DFT results

1. Ag1 Ga4 Pd1 Y2 (space group Amm2): r²SCAN reflectivity (450 nm) 50 %, reflectivity (550 nm) 54 %, reflectivity (633 nm) 54 %, reflectivity (650 nm) 55 %
2. Ga16 Pd7 Zr6 (space group Fm$\bar{3}$m): r²SCAN reflectivity (450 nm) 54 %, reflectivity (550 nm) 57 %, reflectivity (633 nm) 55 %, reflectivity (650 nm) 55 %
3. Al7 La2 Zn1 (space group P4mm): r²SCAN reflectivity (450 nm) 61 %, reflectivity (550 nm) 60 %, reflectivity (633 nm) 60 %, reflectivity (650 nm) 59 %
4. Pd2 Sc1 Si1 (space group Pnma): r²SCAN reflectivity (450 nm) 45 %, reflectivity (550 nm) 50 %, reflectivity (633 nm) 54 %, reflectivity (650 nm) 54 %
5. As1 Pd2 Sb1 Sr1 (space group I4/mmm): r²SCAN reflectivity (450 nm) 37 %, reflectivity (550 nm) 46 %, reflectivity (633 nm) 48 %, reflectivity (650 nm) 50 %
6. Ba2SrCaAu (space group P4/mmm): r²SCAN reflectivity (450 nm) 53 %, reflectivity (550 nm) 59 %, reflectivity (633 nm) 69 %, reflectivity (650 nm) 70 %
7. Cr1 Ru1 Ta6 (space group I4/mmm): r²SCAN reflectivity (450 nm) 55 %, reflectivity (550 nm) 55 %, reflectivity (633 nm) 57 %, reflectivity (650 nm) 58 %
8. LaRuPdGe2 (space group I-4m2): r²SCAN reflectivity (450 nm) 39 %, reflectivity (550 nm) 44 %, reflectivity (633 nm) 53 %, reflectivity (650 nm) 54 %
9. Pd6 Sc5 Ti1 (space group Immm): r²SCAN reflectivity (450 nm) 25 %, reflectivity (550 nm) 36 %, reflectivity (633 nm) 59 %, reflectivity (650 nm) 61 %
10. Ga4 Pd3 Sn1 Sr2 (space group P$\bar{4}$m2): r²SCAN reflectivity (450 nm) 51 %, reflectivity (550 nm) 62 %, reflectivity (633 nm) 61 %, reflectivity (650 nm) 62 %
11. Al2 Cu4 Sc1 Zn1 (space group R$\bar{3}$m): r²SCAN reflectivity (450 nm) 53 %, reflectivity (550 nm) 52 %, reflectivity (633 nm) 57 %, reflectivity (650 nm) 57 %
12. In1 N2 Sb1 Ti4 (space group P$\bar{6}$m2): r²SCAN reflectivity (450 nm) 51 %, reflectivity (550 nm) 52 %, reflectivity (633 nm) 55 %, reflectivity (650 nm) 56 %
13. Ni3 Th7 (space group P6$_{3}$mc): r²SCAN reflectivity (450 nm) 67 %, reflectivity (550 nm) 71 %, reflectivity (633 nm) 73 %, reflectivity (650 nm) 73 %
14. Ag1 Bi2 In3 (space group Cmcm): r2SCAN+rVV10 reflectivity (450 nm) 76 %, reflectivity (550 nm) 75 %, reflectivity (633 nm) 75 %, reflectivity (650 nm) 75 %
15. Ga3 Mg12 Zn1 (space group P4/mmm): r²SCAN reflectivity (450 nm) 81 %, reflectivity (550 nm) 81 %, reflectivity (633 nm) 84 %, reflectivity (650 nm) 84 %
16. Rh2NiSn (space group I4/mmm): r²SCAN reflectivity (450 nm) 56 %, reflectivity (550 nm) 61 %, reflectivity (633 nm) 60 %, reflectivity (650 nm) 60 %
17. Au2 Sn1 Y2 (space group P4$_{2}$/mnm): r²SCAN reflectivity (450 nm) 57 %, reflectivity (550 nm) 60 %, reflectivity (633 nm) 61 %, reflectivity (650 nm) 60 %
18. Bi1 Ge2 Sr2 (space group Cmmm): r2SCAN+rVV10 reflectivity (450 nm) 45 %, reflectivity (550 nm) 39 %, reflectivity (633 nm) 36 %, reflectivity (650 nm) 35 %
19. Au2 Bi1 Ca2 (space group Cmmm): r2SCAN+rVV10 reflectivity (450 nm) 47 %, reflectivity (550 nm) 43 %, reflectivity (633 nm) 54 %, reflectivity (650 nm) 55 %
20. Co1 La8 Ni2 Ru1 (space group P2/m): r²SCAN reflectivity (450 nm) 52 %, reflectivity (550 nm) 53 %, reflectivity (633 nm) 52 %, reflectivity (650 nm) 52 %
21. Ga1 Mo1 Zr2 (space group P4/mmm): r²SCAN reflectivity (450 nm) 58 %, reflectivity (550 nm) 53 %, reflectivity (633 nm) 51 %, reflectivity (650 nm) 50 %
22. Al1 Mg3 Y3 Zn2 (space group P$\bar{6}$2m): r²SCAN reflectivity (450 nm) 59 %, reflectivity (550 nm) 64 %, reflectivity (633 nm) 62 %, reflectivity (650 nm) 62 %
23. rock-salt ZrC (space group Fm-3m): r²SCAN reflectivity (450 nm) 39 %, reflectivity (550 nm) 43 %, reflectivity (633 nm) 46 %, reflectivity (650 nm) 46 %
24. Ag3 Al4 Ba2 Ga1 (space group P$\bar{4}$m2): r²SCAN reflectivity (450 nm) 49 %, reflectivity (550 nm) 60 %, reflectivity (633 nm) 68 %, reflectivity (650 nm) 68 %
25. Ag10 Ba1 Ga2 (space group Fmmm): r²SCAN reflectivity (450 nm) 70 %, reflectivity (550 nm) 76 %, reflectivity (633 nm) 79 %, reflectivity (650 nm) 79 %
26. Ca4AgCd3 (space group R-3m): r²SCAN reflectivity (450 nm) 49 %, reflectivity (550 nm) 42 %, reflectivity (633 nm) 47 %, reflectivity (650 nm) 60 %
27. Dy2MgGe2 (space group P4/mbm): r²SCAN reflectivity (450 nm) 47 %, reflectivity (550 nm) 48 %, reflectivity (633 nm) 47 %, reflectivity (650 nm) 46 %
28. Au1 Cu1 Mg1 Y1 (space group F$\bar{4}$3m): r²SCAN reflectivity (450 nm) 28 %, reflectivity (550 nm) 56 %, reflectivity (633 nm) 72 %, reflectivity (650 nm) 74 %
29. Ga2 Pt1 Rh1 (space group P4/mmm): r²SCAN reflectivity (450 nm) 47 %, reflectivity (550 nm) 46 %, reflectivity (633 nm) 49 %, reflectivity (650 nm) 51 %
30. Cd1 Cs2 F5 (space group P4/mmm): r²SCAN reflectivity (450 nm) 53 %, reflectivity (550 nm) 16 %, reflectivity (633 nm) 6 %, reflectivity (650 nm) 5 %
31. Ni1 P1 Rh1 (space group P$\bar{6}$2m): r²SCAN reflectivity (450 nm) 45 %, reflectivity (550 nm) 51 %, reflectivity (633 nm) 56 %, reflectivity (650 nm) 57 %
32. Ga1 Sc1 Si1 (space group C2/m): r²SCAN reflectivity (450 nm) 53 %, reflectivity (550 nm) 55 %, reflectivity (633 nm) 56 %, reflectivity (650 nm) 57 %